DFT results

InGaZnO4 in a low-density amorphous state at 5.53 g/cm³, O atom (bonded to 1 In and 2 Ga at 1.88 to 2.12 Å), quenched sample no. 6, free of defects
functional: r²SCAN with semicore states
remark: such values missed their lab check; a learned potential made the glass
¹⁷O quadrupole coupling C_Q (eQV_zz/h): 5.36 MHz